Calculated properties

At the r²SCAN level, the Mn solute–vacancy exchange jump into a neighboring Nb site of niobium [Im-3m, No. 229] (migration path of 2.86 Å, initial-to-final site vector (0.5, 0.5, 0.5) in crystal coordinates) (remark: not checked against measurements) shows an energy barrier of 0.90 eV.

According to RPBE, the Ge solute–vacancy exchange jump into a neighboring Cu site of copper [Fm-3m, No. 225] (migration path of 2.53 Å, initial-to-final site vector (0, 0.5, 0.5) in crystal coordinates) (remark: not checked against measurements) has an energy barrier of 0.46 eV.

According to RPBE, the Si solute–vacancy exchange jump into a neighboring Ag site of silver [Fm-3m, No. 225] (migration path of 2.9 Å, initial-to-final site vector (0, 0.5, 0.5) in crystal coordinates) (remark: not checked against measurements) has an energy barrier of 0.34 eV.

At the r²SCAN level, the jump of one host Ru atom into a neighboring Ru vacancy in Ru [P63/mmc] (2.7 Å jump with fractional vector 1, 1, 0) (remark: not checked against measurements) shows an energy barrier of 2.36 eV.